When a shorted capacitor of polar (Pca21) Hf0.5Zr0.5O2 (001) between Nb-ended NbN(111) electrodes (8 cation planes thick, ordered alloy, rock-salt NbN strained to fit the film, abrupt single-domain model, polarization counted from cubic fluorite) is calculated with spin-polarized r²SCAN+rVV10 on geometries relaxed without spin (remark: the same calculation in r2SCAN+rVV10 missed its lab check; an electrode reconstructed; electrons in the film probably pin an interface's barrier; includes any change in the interface's bonding), the change in the interfacial barrier E_C − E_F on ferroelectric switching (P away from minus toward the electrode) is 0.54 eV.

We ran LDA on r²SCAN+rVV10 geometries on a shorted capacitor of polar (Pca21) ZrO2 (001) between Ti-ended TiN(111) electrodes (8 cation planes thick, rock-salt TiN strained to fit the film, abrupt single-domain model, polarization counted from cubic fluorite, with 1/2 O removed for each outermost cation at its top interface, at the bottom electrode) (remark: the same calculation in r2SCAN+rVV10 missed its lab check; a band edge is near the Fermi level in r2SCAN+rVV10, so carriers may spill into the film; electrons in the film probably pin an interface's barrier; includes any change in the interface's bonding) and found that its change in the interfacial barrier E_C − E_F on ferroelectric switching (P away from minus toward the electrode) is 0.18 eV.

We ran r²SCAN+rVV10 on ferroelectric orthorhombic (Pca2_1) Hf₀.₅Zr₀.₅O₂(111) sandwiched between short-circuited Rh(111) electrodes (6 cation planes thick, ordered alloy, fcc Rh strained to fit the film, abrupt single-domain model, polarization counted from cubic fluorite, with 1/2 H added for each outermost cation at its top interface, at the top electrode) (remark: this method missed its lab check; includes any change in the interface's bonding) and found that its change in the interfacial barrier E_C − E_F on ferroelectric switching (P away from minus toward the electrode) is 0.00 eV and its effective interfacial screening length is 0.000 angstrom.

When a wurtzite ZnO(0001) slab between two CoAl(110) contacts held at equal potential (8 cation planes thick, CsCl-type CoAl strained to fit the film, single domain) is calculated with RPBE on r²SCAN+rVV10 geometries (remark: the same calculation in r2SCAN+rVV10 missed its lab check; an interface reacted; carriers spilled into the film in r2SCAN+rVV10, so barriers and fields reflect a pinned band edge, not the interface; includes any change in the interface's bonding), the change in the interfacial barrier E_C − E_F on ferroelectric switching (P away from minus toward the electrode) is -1.08 eV.

When an MFM capacitor at V = 0 (film: Pca21 Hf₀.₅Zr₀.₅O₂ (001), both electrodes: TaN (111) with Ta termination) (8 cation planes thick, ordered alloy, rock-salt TaN strained to fit the film, abrupt single-domain model, polarization counted from cubic fluorite, with 1/2 O removed and 1/2 N added for each outermost cation at its top interface, at the bottom electrode) is calculated with r²SCAN+rVV10 (remark: this method missed its lab check; an electrode reconstructed; a band edge is near the Fermi level in r2SCAN+rVV10, so carriers may spill into the film; electrons in the film probably pin an interface's barrier; includes any change in the interface's bonding), the change in the interfacial barrier E_C − E_F on ferroelectric switching (P away from minus toward the electrode) is -0.91 eV.

When a shorted capacitor of polar (Pca21) Hf0.5Zr0.5O2 (001) on Ti-ended TiN(111) and under Al(111) (8 cation planes thick, ordered alloy, rock-salt TiN and fcc Al strained to fit the film, abrupt single-domain model, polarization counted from cubic fluorite, at the bottom electrode) is calculated with spin-polarized r²SCAN+rVV10 on geometries relaxed without spin (remark: the same calculation in r2SCAN+rVV10 missed its lab check; the top electrode is strained by up to 6.9%; an electrode reconstructed; includes any change in the interface's bonding), the change in the interfacial barrier E_C − E_F on ferroelectric switching (P away from minus toward the electrode) is 0.65 eV.

When ferroelectric orthorhombic (Pca2_1) Hf₀.₅Zr₀.₅O₂(111) sandwiched between short-circuited Pt(111) electrodes (6 cation planes thick, ordered alloy, fcc Pt strained to fit the film, abrupt single-domain model, polarization counted from cubic fluorite, with 1/2 O removed for each outermost cation at its top interface, at the bottom electrode) is calculated with RPBE on r²SCAN+rVV10 geometries (remark: the same calculation in r2SCAN+rVV10 missed its lab check; an electrode reconstructed; includes any change in the interface's bonding), the change in the interfacial barrier E_C − E_F on ferroelectric switching (P away from minus toward the electrode) is 0.06 eV.

We ran PBEsol on r²SCAN+rVV10 geometries on an MFM capacitor at V = 0 (film: Pca21 Hf₀.₅Zr₀.₅O₂ (001), both electrodes: TiN (111) with N termination) (8 cation planes thick, ordered alloy, rock-salt TiN strained to fit the film, abrupt single-domain model, polarization counted from cubic fluorite, with 1 O removed for each outermost cation at its top interface, at the bottom electrode) (remark: the same calculation in r2SCAN+rVV10 missed its lab check; an electrode reconstructed; includes any change in the interface's bonding) and found that its change in the interfacial barrier E_C − E_F on ferroelectric switching (P away from minus toward the electrode) is -2.70 eV.